loss of one Cl atom from adsorbed SiHCl$_{3}$ to the Co/Si-terminated CoSi$_{2}$(110) surface, leaving SiHCl$_{2}$* and Cl* | rev-vdW-DF2 (remark: it probably has a faster way to split) | Si-Cl bond length in the transition state (breaking bond): 2.15 angstrom | magnitude of the TS imaginary frequency with the slab atoms held fixed: 90 cm-1 | net QTAIM charge on the adsorbate in the transition state: -0.20 e | zero-point vibrational energy correction to the forward reaction barrier: -0.03 eV
splitting of surface-bound SiCl into adsorbed chlorine and silicon atoms on Mo(110) | rev-vdW-DF2 (remark: the saddle is mainly another motion than the bond's breaking) | Si-Cl bond length in the transition state (breaking bond): 2.17 angstrom | magnitude of the TS imaginary frequency with the slab atoms held fixed: 68 cm-1 | net QTAIM charge on the adsorbate in the transition state: -0.44 e | zero-point vibrational energy correction to the forward reaction barrier: -0.01 eV
SiCl$_{3}$N(CH$_{3}$)$_{2}$* -> SiCl$_{2}$N(CH$_{3}$)$_{2}$* + Cl* on δ-Ni$_{2}$Si(100) with Ni termination, in the b < a < c setting | rev-vdW-DF2 | Si-Cl bond length in the transition state (breaking bond): 2.23 angstrom | magnitude of the TS imaginary frequency with the slab atoms held fixed: 27 cm-1 | net QTAIM charge on the adsorbate in the transition state: -0.20 e | zero-point vibrational energy correction to the forward reaction barrier: -0.02 eV
the reaction SiCl3N(CH3)2* → SiCl2N(CH3)2* + Cl* on Si-terminated MnP-type RhSi(011) (axes b < a < c) | rev-vdW-DF2 | Si-Cl bond length in the transition state (breaking bond): 2.14 angstrom | magnitude of the TS imaginary frequency with the slab atoms held fixed: 93 cm-1 | net QTAIM charge on the adsorbate in the transition state: -0.29 e | zero-point vibrational energy correction to the forward reaction barrier: -0.02 eV
SiHCl(ads) → SiH(ads) + Cl(ads) on Si-terminated NiSi$_{2}$(111) | rev-vdW-DF2 | Si-Cl bond length in the transition state (breaking bond): 2.50 angstrom | magnitude of the TS imaginary frequency with the slab atoms held fixed: 145 cm-1 | net QTAIM charge on the adsorbate in the transition state: -0.34 e | zero-point vibrational energy correction to the forward reaction barrier: -0.03 eV
reaction SiCl* → Cl* + Si* on Si/Ti-terminated C54-TiSi2(131) (axes a < b < c) | rev-vdW-DF2 (remark: the saddle is mainly another motion than the bond's breaking) | Si-Cl bond length in the transition state (breaking bond): 2.11 angstrom | magnitude of the TS imaginary frequency with the slab atoms held fixed: 21 cm-1 | net QTAIM charge on the adsorbate in the transition state: -0.41 e | zero-point vibrational energy correction to the forward reaction barrier: 0.00 eV
SiH$_{3}$Cl_ad → SiH$_{3}$_ad + Cl_ad on PtSi (011) (Si-terminated, axes b < a < c) | rev-vdW-DF2 | Si-Cl bond length in the transition state (breaking bond): 2.40 angstrom | magnitude of the TS imaginary frequency with the slab atoms held fixed: 199 cm-1 | net QTAIM charge on the adsorbate in the transition state: -0.14 e | zero-point vibrational energy correction to the forward reaction barrier: -0.05 eV
reaction SiClN(CH3)2* → SiN(CH3)2* + Cl* on Si-terminated ZrSi2(021) (axes c < a < b) | rev-vdW-DF2 (remark: the barrier may be too low, as DFT didn't follow the whole path) | Si-Cl bond length in the transition state (breaking bond): 2.77 angstrom | magnitude of the TS imaginary frequency with the slab atoms held fixed: 43 cm-1 | net QTAIM charge on the adsorbate in the transition state: -0.50 e | zero-point vibrational energy correction to the forward reaction barrier: -0.04 eV
elementary step SiClOH* → SiOH* + Cl* on the Ru/Si-terminated (110) surface of RuSi in the CsCl structure type | rev-vdW-DF2 | Si-Cl bond length in the transition state (breaking bond): 2.53 angstrom | magnitude of the TS imaginary frequency with the slab atoms held fixed: 94 cm-1 | net QTAIM charge on the adsorbate in the transition state: 0.05 e | zero-point vibrational energy correction to the forward reaction barrier: -0.02 eV
the reaction SiCl* → Cl* + Si* on Si-terminated Mo3Si(110) | rev-vdW-DF2 | Si-Cl bond length in the transition state (breaking bond): 2.30 angstrom | magnitude of the TS imaginary frequency with the slab atoms held fixed: 51 cm-1 | net QTAIM charge on the adsorbate in the transition state: -0.36 e | zero-point vibrational energy correction to the forward reaction barrier: -0.02 eV
SiCl$_{4}$* dissociation to SiCl$_{3}$* + Cl* over the hexagonal MoSi$_{2}$(10$\bar{1}$1) surface with Si termination | rev-vdW-DF2 | Si-Cl bond length in the transition state (breaking bond): 2.24 angstrom | magnitude of the TS imaginary frequency with the slab atoms held fixed: 80 cm-1 | net QTAIM charge on the adsorbate in the transition state: -0.32 e | zero-point vibrational energy correction to the forward reaction barrier: -0.03 eV
the reaction SiCl* + H* → HCl* + Si* on Co/Si-terminated CoSi(100) precovered with 16.2 Si per nm², 1.17 nm² cell | rev-vdW-DF2 (remark: the barrier may be far too high, as the path may not begin at the reactant's lowest pose; the surface itself rearranges; the layer rearranges into a lower form than its reference; the layer is metastable) | Si-Cl bond length in the transition state (breaking bond): 2.76 angstrom | d(Cl–H) at the transition state for the incipient bond: 1.59 angstrom | magnitude of the TS imaginary frequency with the slab atoms held fixed: 713 cm-1 | net QTAIM charge on the adsorbate in the transition state: -0.08 e | zero-point vibrational energy correction to the forward reaction barrier: -0.12 eV